Computed values

Q: What does PBEsol (partly with r²SCAN force constants) + T-matrix and Boltzmann transport give for P on Sb's site in zinc-blende GaSb [F-43m] (neutral, 1e20 defects/cm³) (remark: the same calculation in r2SCAN missed its lab check; the host's gap nearly or wholly closes in this functional)?
A: The mean phonon relaxation rate due to defect scattering at 0.5 THz is 0.045 ns⁻¹, the mean phonon relaxation rate due to defect scattering at 1 THz is 1.1 ns⁻¹, the mean phonon relaxation rate due to defect scattering at 1.5 THz is 18 ns⁻¹, the mean phonon relaxation rate due to defect scattering at 2 THz is 50 ns⁻¹ and the mean phonon relaxation rate due to defect scattering at 3 THz is 15 ns⁻¹.